Computed values

DFT (r2SCAN) predicts that W-site Ta in a sheet of WAg2Se4 (substituted fraction x = 1/4) has an a of 6.042 Å, a geometric thickness (center to center of the outermost atoms) of 2.985 Å, a doped-site bond distance d_avg, averaged over the 4 nearest neighbours of 2.429 Å and a relative change in area per atom of 0.427 %.

DFT (r2SCAN) predicts that SnGe2SiO8 (P2/m) has an a of 4.412 Å, a unit-cell parameter b of 2.909 Å and a unit-cell parameter c of 8.952 Å.

DFT-PBEsol predicts that Rh-site Ta in L12 Rh3Nb (3.7% Ta doping) has an a of 3.859 Å, a doped-site bond distance d_avg, averaged over the 12 nearest neighbours of 2.760 Å and a relative change in volume per atom of 1.081 %.

DFT (r2SCAN) gives Se-site Cl (site 4 of 6) in BiSb3Se6 (P2_1/m) (substituted fraction x = 1/24) an a of 11.94 Å, a unit-cell parameter b of 4.103 Å, a unit-cell parameter c of 12.57 Å, a ⟨d_NN⟩ at the dopant site of 2.877 Å and a relative change in volume per atom of 0.177 %.

As measured, Sc2VRh5B2 (P4/mbm) has a = 9.278, c = 3.095 Å (298 K). DFT (r2SCAN) predicts that Sc2VRh5B2 (P4/mbm) has an a of 9.337 Å and a unit-cell parameter c of 3.041 Å.

DFT (r2SCAN) predicts that Pd-site Cd in Sn2AuPd3Sb6 (R-3) (substituted fraction x = 1/6) has an a of 9.417 Å, a unit-cell parameter c of 11.48 Å, a doped-site bond distance d_avg, averaged over the 6 nearest neighbours of 2.917 Å and a relative change in volume per atom of 2.777 %.

DFT (r2SCAN) gives Pb2ZrHfMg4 (P4/mmm) an a of 4.401 Å, a unit-cell parameter c of 4.516 Å, a mass density of 7.418 g/cm³, a mean nearest-neighbour distance of 3.110 Å, an avg. distance from Hf to its 12 NNs of 3.138 Å and an avg. distance from Zr to its 12 NNs of 3.140 Å.

r2SCAN+D3(BJ) gives TaS4 (C2/c) an a of 13.29 Å, a unit-cell parameter b of 10.43 Å, a unit-cell parameter c of 6.996 Å and an angle between the a and c axes of the conventional cell of 113.5 deg.